First-principles data

| crystal | symmetry | system | theory | remark | result |
|---|---|---|---|---|---|
| cyclo-C(CH2CH3)(SiI3)CHCHCHCH adsorbed on the Co/Si-terminated CoSi2(110) surface | - | - | r2SCAN+rVV10//rev-vdW-DF2 | the same calculation in rev-vdW-DF2 missed its lab check | adsorption energy (negative if bound) -1.30 eV; formation energy (against CH4(g), SiH4(g), HI(g) and H2(g)) 4.56 eV |
| amorphous indium gallium zinc oxide with an atomic ratio of In:Ga:Zn = 10:1:1 | - | H atom (of a hydroxyl; nearest O at 0.986 and 1.68 Å; its O has In at 2.13 Å (which has 5 O), In at 2.16 Å (6 O)) at interstitial H (charge -1; as a hydroxyl; nearest metals In at 2.4 Å, In at 2.5 Å, In at 2.7 Å, In at 2.9 Å and Ga at 3.2 Å) | r2SCAN meta-GGA | such values missed their lab check, which had only other elements; a learned potential made the glass; it may ionize in a larger cell; metals trap two of the electrons, and in HSE06 such forms are almost never as stable as charge +1; includes a lasting rearrangement of the glass | quadrupole coupling C_Q of ²H 0.227 MHz; field-gradient asymmetry η 0.08 |
| H-terminated GaN(000-1) | - | reaction GaCl3(g) + H* → GaCl2* + HCl(g) (exchange with a surface group; the molecule's Cl atom bonds to the surface group's H atom, and the rest of the molecule stays on the surface) at a surface N atom, 3/4 ML H, 1.05 nm² supercell | ωB97M-V//r2SCAN+rVV10 | not checked against measurements | reaction energy (from the separated reactants to the separated products) -0.26 eV |
| bare rutile GeO2(110) | - | ordered monolayer of the sulfonic acid C12H26O3S (R-SO3H → RSO3* + H*, R = dodecyl, H* on a surface anion), 4.2 molecules per nm², 3 per cell | rev-vdW-DF2 | this kind of calculation missed its lab check; sensitive to the slab's thickness; not every molecule is bonded to the surface | monolayer thickness (from the uncoated surface's top atom to the molecules', not counting H) 14.3 Å |
| monoclinic HfO2 | P21/c | La on Hf's site next to Ta on Hf's site, charge +1, spin 1/2, about C1 symmetry, nucleus: Hf with 7 O at 2.02 to 2.23 Å, 3.12 Å from the atom with the most spin | DD-PBE0 on HSE06 geometries | - | net spin on the atom (in its Voronoi cell) -0.004 electrons |
| uncoated rutile-phase TiO2(110) | - | ordered monolayer of the thiol C12H10S (R-SH → RS* + H*, R = biphenyl-4-yl, H* on a surface anion), 2.61 molecules per square nanometre, with 1 in the computational cell | r2SCAN+rVV10 on rev-vdW-DF2 geometries | not checked against measurements; sensitive to the slab's thickness | reaction energy per molecule (from the uncoated surface and the gas, negative if favourable) -1.62 eV |
| a-Si3N4 with 4.3 NH2 sites/nm² and 4.3 NH sites/nm² | - | band of the symmetric N-H stretch of weakly hydrogen-bonded NH2 bonded to Si (mixed with the symmetric N-H stretch of weakly hydrogen-bonded NH2 bonded to Hf and Si; one mode per cell) at the reacting site after the step N-H* + HfCl4 → N-HfCl3* + HCl, A_cell = 1.2 nm² | r2SCAN+rVV10 | such values missed their lab check in r2SCAN+rVV10; one small patch, and a learned potential made the glass; the product may have lower forms; rough for a hydrogen-bonded group | anharmonic wavenumber (Morse estimate) 3280 cm-1 |
| a bilayer of WSSe (Se-W-S from the bottom) on WSSe (S-W-Se from the bottom) in AbA BcB stacking | - | under a vertical pressure of 4 GPa, sites lettered from the bottom, anions in capitals | HSE06 on r2SCAN+rVV10 geometries | not checked against measurements | calculated band gap 1.78 eV |
| clean GaAs(110) | - | reaction Mg(C5H5)2(g) → MgC5H5* + C5H5* (dissociative adsorption; MgC5H5 goes to the Ga atom and C5H5 to the As atom) at two top atoms that face each other across a trough (bare Ga and bare As), 1.35 nm² cell | RPBE//r2SCAN+rVV10 | r2SCAN+rVV10 missed its lab check on barriers; a lower path may exist | activation barrier (largest rise from a minimum to a saddle) 2.14 eV; transition-state energy (relative to the separated reactants) 2.45 eV; reverse barrier 0.46 eV; overall barrier (largest rise from any state to a later one) 2.45 eV |
| reaction dmap* → CH3N(CH3)CH2C(CH3)O* + H* on Al/Cu-terminated η2-CuAl(001) (axes b < c < a) | - | dmap: 1-dimethylamino-2-propoxide | rev-vdW-DF2 | not checked against measurements | reaction energy (each species adsorbed separately) 0.26 eV |
| interstitial Zn atom in the vicinity of the a-Al2O3/a-InGaZn4O7 interface | - | 1.9 Å into the amorphous InGaZn4O7 from interface 1, bonded to 4 O at charge +2 | HSE06 hybrid DFT | one site in one model; shallow levels aren't counted; includes a wider rearrangement of the stack; the defect moves or rebonds away from this site | stable charge across the gap of amorphous InGaZn4O7 2 e |
| isolated Pd adatom on Re(0001) | - | - | transition-state theory on r2SCAN+rVV10 | this method missed its lab check on barriers | rate per path of hopping in the easiest direction (25 °C) 1.8e+06 s⁻¹; rate per path of hopping in the easiest direction (100 °C) 3.2e+07 s⁻¹; rate per path of hopping in the easiest direction (250 °C) 8.1e+08 s⁻¹; rate per path of hopping in the easiest direction (400 °C) 4.9e+09 s⁻¹ |
| pristine AlAs(001) c(4×4)β | - | reaction Ga(CH3)3(g) → Ga(CH3)2* + CH3* (dissociative adsorption) at the two atoms of one dimer (bare As and bare As), the block's central dimer, A_cell = 1.28 nm² | HSE06-D3(BJ)//r2SCAN+rVV10 | r2SCAN+rVV10 missed its lab check on barriers; a lower path may exist | activation barrier (from the adsorbed state) 1.39 eV; transition-state energy (relative to the separated reactants) 0.62 eV; reverse barrier 2.04 eV; overall barrier (largest rise from any state to a later one) 1.39 eV |
| an O vacancy with added H near the interface of amorphous HfO2 on monolayer WS2 | - | 1.1 Å into the amorphous HfO2 from interface 1 | HSE06+D3(BJ) | one site in one model; a metastable level; the passivant doesn't stay bonded at the defect; this method missed its lab check | transition level above valence band of monolayer WS2 (+2/+1) 0.05 eV |
| SiH2I2 adsorbed on the F-precovered (14.5 nm⁻²), Si-terminated (112) surface of tetragonal MoSi2 | - | lateral cell area: 1.24 nm² | rev-vdW-DF2 | the surface itself rearranges; an adsorbed state may be short-lived; the layer has a lower arrangement that the search missed; may include a further rebuilding of the surface | longest I-Si bond length within the adsorbate 2.46 Å; longest Si-H bond length within the adsorbate 1.49 Å |
| In2O3 (amorphous) | - | reaction In-O + CH3OH → In-OCH3 + H-O of one molecule with one In-O bond, for one 2.24 Å bond chosen for a low-energy transition state, attacked In bonded to 5 O, leaving O bonded to 4 In at 97°, 101° and 135° to that bond | r2SCAN+rVV10 | this method missed its lab check on reaction energies; a learned potential made the glass; other bonds change too; the search is unsure in glasses with a metal; the molecule falls apart with no barrier | reaction energy (from the free gas and the empty glass, negative if favourable) 1.64 eV |